crystal & symmetry & system & theory & remark & result \\
\hline
niobium tungsten silicide (NbWSi$_4$) & #65 & (100) facet, slab thickness = 9.1 Å & vdW-DF-cx & - & density of states within about 0.2 eV of the Fermi level 0.552 states/eV per atom \\
hcp La & - & (0001) facet, slab thickness = 9.1 Å & PBE & doubtful: the average over energy may be far from the value at the Fermi level itself, and can even change the other way & density of states within about 0.2 eV of the Fermi level 2.493 states/eV per atom \\
intermetallic MoAg & #11 & (010) facet, slab thickness = 6.1 Å & PBEsol & - & density of states within about 0.2 eV of the Fermi level 0.882 states/eV per atom \\
lanthanum copper germanide (LaCu$_2$Ge$_2$) & #139 & (100) facet, slab thickness = 4.2 Å & PBE & doubtful & density of states within about 0.2 eV of the Fermi level 0.355 states/eV per atom \\
TiGeSi & #15 & - & PBEsol & - & density of states within about 0.2 eV of the Fermi level 0.355 states/eV per atom \\
GaAgSeTe & #8 & - & optB88-vdW & - & density of states within about 0.2 eV of the Fermi level 0.425 states/eV per atom; mean Fermi velocity 6.668 10⁵ m/s \\
intermetallic TaAg & #129 & (001) facet, slab thickness = 6.0 Å & r2SCAN & - & density of states within about 0.2 eV of the Fermi level 1.782 states/eV per atom \\
CsNaAu2 & P4/mmm & (110) surface, 8.3 Å film & PBEsol & - & density of states within about 0.2 eV of the Fermi level 0.109 states/eV per atom \\
B27 TiSi & - & - & rev-vdW-DF2 & - & density of states within about 0.2 eV of the Fermi level 0.289 states/eV per atom \\
Ni$_2$GeNb & #59 & (100) facet, slab thickness = 6.0 Å & PBE & - & density of states within about 0.2 eV of the Fermi level 0.956 states/eV per atom \\
hexagonal close-packed Ti & - & (11-20) facet, slab thickness = 8.8 Å & PBEsol & doubtful & density of states within about 0.2 eV of the Fermi level 1.093 states/eV per atom \\
MoSeTe & #62 & 2D form, 3L & PBEsol & doubtful & density of states within about 0.2 eV of the Fermi level 0.249 states/eV per atom \\
ZrTi4N5 & Immm & (001) surface, 22.7 Å film & PBEsol & - & density of states within about 0.2 eV of the Fermi level 0.433 states/eV per atom \\
Sn$_2$SSe$_2$Te & #6 & - & PBEsol & - & density of states within about 0.2 eV of the Fermi level 0.113 states/eV per atom \\
manganese sulfide (MnS$_2$) & #205 & (001) facet, slab thickness = 8.2 Å & PBEsol & doubtful & density of states within about 0.2 eV of the Fermi level 0.461 states/eV per atom; spin polarisation near the Fermi level -3.07 %; largest spin moment on one atom 2.686 μB \\
NbSiAs & - & film, in (100) orientation,, about 10 Å thick, with germanium in place of the outermost arsenic & LDA & - & density of states within about 0.2 eV of the Fermi level 0.554 states/eV per atom \\
manganese boride (MnB) & - & film, in (001) orientation,, about 8 Å thick, with iron in place of the outermost manganese & r2SCAN & - & density of states within about 0.2 eV of the Fermi level 0.392 states/eV per atom; spin polarisation near the Fermi level -17.21 %; largest spin moment on one atom 2.543 μB \\
tungsten carbide (WC) & #194 & (10-10) facet, slab thickness = 5.1 Å & PBEsol & - & density of states within about 0.2 eV of the Fermi level 0.748 states/eV per atom \\
CaSn & Cmcm & (010) surface, 11.5 Å film & PBEsol & - & density of states within about 0.2 eV of the Fermi level 0.471 states/eV per atom \\
PdPtGeSi & #26 & (010) facet, slab thickness = 12.2 Å & revPBE & - & density of states within about 0.2 eV of the Fermi level 0.383 states/eV per atom \\
Bi & - & film, in (11-20) orientation,, with a thickness of about 12 Å & PBE & doubtful & density of states within about 0.2 eV of the Fermi level 0.133 states/eV per atom \\
hafnium oxide (Hf$_3$O$_8$) & #65 & (010) facet, slab thickness = 16.8 Å & PBE & - & density of states within about 0.2 eV of the Fermi level 1.300 states/eV per atom \\
Cd$_4$As$_2$S & #156 & - & r2SCAN & - & density of states within about 0.2 eV of the Fermi level 0.063 states/eV per atom \\
intermetallic CoRhAl$_2$ & #123 & - & optB88-vdW & - & density of states within about 0.2 eV of the Fermi level 0.376 states/eV per atom; mean Fermi velocity 3.516 10⁵ m/s; spin polarisation near the Fermi level 18.41 %; largest spin moment on one atom 0.203 μB \\
La$_2$TeI$_2$ & #166 & 2D form, thickness 1 layer & vdW-DF-cx & - & density of states within about 0.2 eV of the Fermi level 0.475 states/eV per atom \\
platinum nickel silicide (Pt$_3$NiSi$_4$) & #11 & (010) facet, slab thickness = 8.8 Å & r2SCAN+rVV10 & - & density of states within about 0.2 eV of the Fermi level 0.337 states/eV per atom \\
potassium iron arsenide (KFe$_2$As$_2$) & #139 & (101) facet, slab thickness = 7.2 Å & PBE & - & density of states within about 0.2 eV of the Fermi level 0.731 states/eV per atom; spin polarisation near the Fermi level -49.19 %; largest spin moment on one atom 2.167 μB \\
ordered PtSn$_{0.5}$Si$_{0.5}$ & #31 & (100) facet, slab thickness = 7.2 Å & r2SCAN & doubtful & density of states within about 0.2 eV of the Fermi level 0.350 states/eV per atom \\
rhodium platinum oxide (RhPtO$_4$) & #65 & (010) facet, slab thickness = 6.5 Å & PBE & - & density of states within about 0.2 eV of the Fermi level 0.699 states/eV per atom \\
TaTiS2Se2 & C2/m & sheet, 2 layers & r2SCAN & - & density of states within about 0.2 eV of the Fermi level 0.407 states/eV per atom \\
intermetallic Fe$_2$Co & #69 & (010) facet, slab thickness = 4.0 Å & PBEsol & - & density of states within about 0.2 eV of the Fermi level 0.913 states/eV per atom; spin polarisation near the Fermi level -47.33 %; largest spin moment on one atom 2.641 μB \\
intermetallic Fe$_3$Co$_2$Ni & #123 & (110) facet, slab thickness = 6.1 Å & PBE & - & density of states within about 0.2 eV of the Fermi level 0.771 states/eV per atom; largest spin moment on one atom 2.950 μB \\